First-principles data

| compound | symmetry | system | functional | result |
|---|---|---|---|---|
| GaVO4 | I-4, no. 82 | Zr atom occupying a Ga lattice site | the study of a defect in HSE06 (with r²SCAN's lattice and size correction) | defect's donor level by HSE06, below the conduction-band bottom 1.31 eV; defect's acceptor level by HSE06, above the valence-band top 4.34 eV; defect's deepest level by HSE06, from the nearer band edge 1.31 eV |
| CoGa4Al | I4/mcm, no. 140 | - | r2SCAN meta-GGA | formation energy -0.14 eV/atom |
| BaCdPF | P4/nmm | - | HSE06+D3 | computed least direct gap 1.85 eV; computed band gap with spin-orbit coupling 1.82 eV; density 5.82 g/cm³; energy above competing phases -8 meV/atom |
| Ag2SiS3 | P2_1/c, no. 14 | - | the study of doping limits (r²SCAN+rVV10, against HSE06's band edges) | n-type doping limit below the conduction-band bottom 1.05 eV; p-type doping limit above the valence-band top 0.32 eV; higher doping limit 1.05 eV |